Fe (space group Im3̄m, #229), vacancy-trapped hydrogen, FM, H coordinated by 5 Fe / RPBE / d_min(H-Fe) 1.69 Å / d(H–V_Fe) with the vacancy at the nearest ideal Fe site 1.21 Å